First-principles data

r2SCAN+SOC run on NbRh3Ti2 [P4/mmm, tetragonal], (110)-oriented surface, 6.2 Å thick film (remark: doubtful: it includes the strain energy of another functional's geometry) finished: E_surf = 2.12 J m-2